DFT results

crystal	case	theory	remark	reaction energy of filling the O vacancy (negative if favourable) (from ½Cl2, charge 0 when empty and +1 when filled, Fermi level at the conduction band minimum) [eV]	reaction energy of filling the O vacancy (negative if favourable) (from ½Cl2, charge +2 when empty and +1 when filled, Fermi level at the conduction band minimum) [eV]
single Cl-for-O substitution in amorphous-phase InGaZnO4	oxygen position formerly bound to one zinc (1.96 Å) and two indium atoms (2.03, 2.08 Å)	r²SCAN	a learned potential made the glass; not checked against measurements; one site in one model	-2.17	-2.02